Simulation summary

When HfReSe3Te (Pm) is calculated with MS-B86bl (remark: doubtful: it includes the strain energy of another functional's geometry), the ΔEf is -0.48 eV atom⁻¹.
When Bi4Hf2Ta3 (Cm) is calculated with PET-MAD-S 1.6 (machine-learned potential), the atomic volume is 23.8 Å^3/atom.
We ran r²SCAN+rVV10 on Nb4Se8Te2Ti (P3m1) and found that its DOS within ~0.4 eV of EF is 0.521 states/eV per atom.
When YPS (Y2Si2O7) (Fd-3m) (+1% uniaxial strain along [110]) is calculated with BLYP, the ΔE vs. the undeformed cell is 0.868 meV/atom and the uniaxial stress (tension positive) is 2.899 GPa.
We ran GGA-PBEsol on Rb2MgMnF6 (Fm-3m) (spins ferromagnetic) and found that its bulk modulus K is 72 GPa.
We ran GGA-PBEsol on AsGaIn4Sb4 (R3m) (+1% uniaxial strain along [0001]) and found that its DOS within ~0.2 eV of EF is 0.078 states/eV per atom, its ΔE vs. the undeformed cell is 0.724 meV/atom and its uniaxial stress (tension positive) is 0.726 GPa.
We ran r²SCAN on AlB2Mn2 MAB phase (Cmmm) (remark: doubtful: it includes the strain energy of another functional's geometry) and found that its ΔEf is -0.34 eV atom⁻¹.
We ran r²SCAN on Cs4KP2Rb (P-62m) and found that its direction-averaged hole mass mh (harmonic mean) is 1.696 m₀.